First-principles data

Sr2OI2 [Ibam], +2% biaxial strain in the (100) plane, other dimensions held / SCAN+rVV10 / calculated smallest direct gap: 3.830 eV
ordered Mg0.5Zn0.5Se [R3m], +1.5% biaxial strain in the (0001) plane / PET-OMat-S (machine-learned potential) / mean lattice thermal conductivity at 300 K: 9.585 W/(m K) / lattice thermal conductivity across the c axis at 300 K: 9.880 W/(m K) / lattice thermal conductivity along the c axis at 300 K: 8.997 W/(m K) / mean lattice thermal conductivity at 300 K with a single isotope of each element: 10.03 W/(m K)
ordered CdS0.8Se0.2 [Imm2] / PET-OMat-S (machine-learned potential) / mean lattice thermal conductivity at 300 K: 9.330 W/(m K) / mean lattice thermal conductivity at 300 K with a single isotope of each element: 9.572 W/(m K)
ordered GeZr0.5Ti0.5O4 [Cmm2] / LDA+U / calculated band gap: 2.22 eV